First-principles data

r2SCAN+rVV10 shifted to the HSE06 gap predicts that C16H14Cl2O3 [P2_1] has an onset of direct absorption at 1 per μm of 3.33 eV, a calculated onset above band gap of 0.00 eV, an onset of direct absorption at 10 per μm of 3.38 eV, a direct absorption at 589 nm of 0.00 per μm and an efficiency of an ideal solar cell 0.5 μm thick by direct absorption of 2.1 %. r2SCAN shifted to the HSE06 gap + spin-orbit coupling predicts that RbLi2SbI6 [R-3] has an onset of direct absorption at 1 per μm of 3.06 eV, a calculated onset above band gap of 0.11 eV, an onset of direct absorption at 10 per μm of 3.06 eV, a direct absorption at 589 nm of 0.00 per μm and an efficiency of an ideal solar cell 0.5 μm thick by direct absorption of 3.7 %. r2SCAN+rVV10 shifted to the HSE06 gap predicts that Ge(N2H6)F6·H2O [Pnma] has an onset of direct absorption at 1 per μm of 8.58 eV, a calculated onset above band gap of 0.42 eV, an onset of direct absorption at 10 per μm of 9.20 eV, a direct absorption at 589 nm of 0.00 per μm and an efficiency of an ideal solar cell 0.5 μm thick by direct absorption of 0.0 %. r2SCAN shifted to the HSE06 gap gives Na2ZnSi2O6 [C2/c] an onset of direct absorption at 1 per μm of 5.84 eV, a calculated onset above band gap of 0.31 eV, an onset of direct absorption at 10 per μm of 7.07 eV, a direct absorption at 589 nm of 0.00 per μm and an efficiency of an ideal solar cell 0.5 μm thick by direct absorption of 0.0 %. r2SCAN shifted to the HSE06 gap predicts that NaPuO4 [P2_1/c] has an onset of direct absorption at 1 per μm of 3.36 eV, a calculated onset above band gap of 0.23 eV, an onset of direct absorption at 10 per μm of 3.50 eV, a direct absorption at 589 nm of 0.00 per μm and an efficiency of an ideal solar cell 0.5 μm thick by direct absorption of 1.9 %. r2SCAN+rVV10 shifted to the HSE06 gap gives Sr2TeSe [R3m] an onset of direct absorption at 1 per μm of 3.11 eV, a calculated onset above band gap of 0.55 eV, an onset of direct absorption at 10 per μm of 3.37 eV, a direct absorption at 589 nm of 0.00 per μm and an efficiency of an ideal solar cell 0.5 μm thick by direct absorption of 2.7 %. r2SCAN shifted to the HSE06 gap predicts that BaZr(IO3)6 [P-1] has an onset of direct absorption at 1 per μm of 4.88 eV, a calculated onset above band gap of 0.12 eV, an onset of direct absorption at 10 per μm of 5.03 eV, a direct absorption at 589 nm of 0.00 per μm and an efficiency of an ideal solar cell 0.5 μm thick by direct absorption of 0.0 %. r2SCAN shifted to the HSE06 gap gives GaAsO4 [I-4] an onset of direct absorption at 1 per μm of 6.10 eV, a calculated onset above band gap of 0.40 eV, an onset of direct absorption at 10 per μm of 6.45 eV, a direct absorption at 589 nm of 0.00 per μm and an efficiency of an ideal solar cell 0.5 μm thick by direct absorption of 0.0 %. r2SCAN+rVV10 shifted to the HSE06 gap gives Cs2(HTe)(SeH) [Pm] an onset of direct absorption at 1 per μm of 3.52 eV, a calculated onset above band gap of 0.10 eV, an onset of direct absorption at 10 per μm of 4.02 eV, a direct absorption at 589 nm of 0.00 per μm and an efficiency of an ideal solar cell 0.5 μm thick by direct absorption of 1.2 %. r2SCAN+U shifted to the HSE06 gap predicts that BaMgCoF6 [C2/c] has an onset of direct absorption at 1 per μm of 7.91 eV, a calculated onset above band gap of 2.76 eV, an onset of direct absorption at 10 per μm of 9.07 eV, a direct absorption at 589 nm of 0.00 per μm and an efficiency of an ideal solar cell 0.5 μm thick by direct absorption of 0.0 %. r2SCAN+rVV10 shifted to the HSE06 gap predicts that Cs3Sr2I2Cl5 [I4/mmm] has an onset of direct absorption at 1 per μm of 5.32 eV, a calculated onset above band gap of 0.06 eV, an onset of direct absorption at 10 per μm of 6.12 eV, a direct absorption at 589 nm of 0.00 per μm and an efficiency of an ideal solar cell 0.5 μm thick by direct absorption of 0.0 %. r2SCAN shifted to the HSE06 gap predicts that NaB3O5 [Pna21] has an onset of direct absorption at 1 per μm of 8.57 eV, a calculated onset above band gap of 0.60 eV, an onset of direct absorption at 10 per μm of 9.06 eV, a direct absorption at 589 nm of 0.00 per μm and an efficiency of an ideal solar cell 0.5 μm thick by direct absorption of 0.0 %. r2SCAN+rVV10 shifted to the HSE06 gap predicts that C6H5N3OS [P2_1] has an onset of direct absorption at 1 per μm of 3.53 eV, a calculated onset above band gap of 0.02 eV, an onset of direct absorption at 10 per μm of 3.53 eV, a direct absorption at 589 nm of 0.00 per μm and an efficiency of an ideal solar cell 0.5 μm thick by direct absorption of 1.2 %. r2SCAN shifted to the HSE06 gap predicts that FrTaN2 [I-42d] has an onset of direct absorption at 1 per μm of 3.13 eV, a calculated onset above band gap of 0.01 eV, an onset of direct absorption at 10 per μm of 3.36 eV, a direct absorption at 589 nm of 0.00 per μm and an efficiency of an ideal solar cell 0.5 μm thick by direct absorption of 3.1 %. r2SCAN+rVV10 shifted to the HSE06 gap predicts that K2PaCl4F2 [C2/m] has an onset of direct absorption at 1 per μm of 4.43 eV, a calculated onset above band gap of 1.08 eV, an onset of direct absorption at 10 per μm of 7.06 eV, a direct absorption at 589 nm of 0.00 per μm and an efficiency of an ideal solar cell 0.5 μm thick by direct absorption of 0.2 %. r2SCAN+U shifted to the HSE06 gap predicts that Ba2Co2AlF11 [P3_2] has an onset of direct absorption at 1 per μm of 6.31 eV, a calculated onset above band gap of 1.33 eV, an onset of direct absorption at 10 per μm of 8.58 eV, a direct absorption at 589 nm of 0.00 per μm and an efficiency of an ideal solar cell 0.5 μm thick by direct absorption of 0.0 %. r2SCAN shifted to the HSE06 gap gives K2TcF6 [P-3m1] an onset of direct absorption at 1 per μm of 4.51 eV, a calculated onset above band gap of 0.09 eV, an onset of direct absorption at 10 per μm of 7.41 eV, a direct absorption at 589 nm of 0.00 per μm and an efficiency of an ideal solar cell 0.5 μm thick by direct absorption of 0.0 %. r2SCAN+rVV10 shifted to the HSE06 gap predicts that CsRb2LiBr4 [Cmcm] has an onset of direct absorption at 1 per μm of 5.52 eV, a calculated onset above band gap of 0.12 eV, an onset of direct absorption at 10 per μm of 6.36 eV, a direct absorption at 589 nm of 0.00 per μm and an efficiency of an ideal solar cell 0.5 μm thick by direct absorption of 0.0 %. r2SCAN shifted to the HSE06 gap predicts that Zr3O3N2 [Cmc2_1] has an onset of direct absorption at 1 per μm of 4.17 eV, a calculated onset above band gap of 0.08 eV, an onset of direct absorption at 10 per μm of 4.55 eV, a direct absorption at 589 nm of 0.00 per μm and an efficiency of an ideal solar cell 0.5 μm thick by direct absorption of 0.0 %. r2SCAN shifted to the HSE06 gap predicts that CaTiSiO5 [C2/c] has an onset of direct absorption at 1 per μm of 4.79 eV, a calculated onset above band gap of 0.10 eV, an onset of direct absorption at 10 per μm of 4.96 eV, a direct absorption at 589 nm of 0.00 per μm and an efficiency of an ideal solar cell 0.5 μm thick by direct absorption of 0.0 %. r2SCAN+U+rVV10 shifted to the HSE06 gap gives KYCoBr6 [C2] an onset of direct absorption at 1 per μm of 4.06 eV, a calculated onset above band gap of 0.05 eV, an onset of direct absorption at 10 per μm of 4.84 eV, a direct absorption at 589 nm of 0.00 per μm and an efficiency of an ideal solar cell 0.5 μm thick by direct absorption of 0.0 %. r2SCAN+U shifted to the HSE06 gap predicts that CsAg2CeCl6 [R-3] has an onset of direct absorption at 1 per μm of 5.33 eV, a calculated onset above band gap of 0.81 eV, an onset of direct absorption at 10 per μm of 6.08 eV, a direct absorption at 589 nm of 0.00 per μm and an efficiency of an ideal solar cell 0.5 μm thick by direct absorption of 0.0 %. r2SCAN shifted to the HSE06 gap gives Ra3Sc2O5F2 [I4/mmm] an onset of direct absorption at 1 per μm of 5.16 eV, a calculated onset above band gap of 0.32 eV, an onset of direct absorption at 10 per μm of 5.78 eV, a direct absorption at 589 nm of 0.00 per μm and an efficiency of an ideal solar cell 0.5 μm thick by direct absorption of 0.0 %. r2SCAN+rVV10 shifted to the HSE06 gap gives C14H13BrN2O2S [P-1] an onset of direct absorption at 1 per μm of 3.75 eV, a calculated onset above band gap of 0.04 eV, an onset of direct absorption at 10 per μm of 3.75 eV, a direct absorption at 589 nm of 0.00 per μm and an efficiency of an ideal solar cell 0.5 μm thick by direct absorption of 0.4 %.